[LDA on rescaled PBEsol geometries] Rh (space group #225), solute Ru on the (111) surface, unreconstructed, with the B step (close-packed, with a triangular microfacet), on the vicinal (332) surface with terraces 12.3 Å wide, one Ru per 8.0 Å of step, with Ru as an adatom on the terrace, in an hcp hollow: Ru site moment, m(Ru) = 0.0 μ_B
[r2SCAN+rVV10 on rescaled PBEsol geometries] Ir (space group #225), solute Ru on the (111) surface, unreconstructed, with the B step (close-packed, with a triangular microfacet), on the vicinal (332) surface with terraces 12.5 Å wide, one Ru per 8.1 Å of step, with Ru in place of a top-layer Ir atom at the step's foot (remark: relaxed with another moment than this method's; a lower electronic state may be missing): Ru site moment, m(Ru) = 0.0 μ_B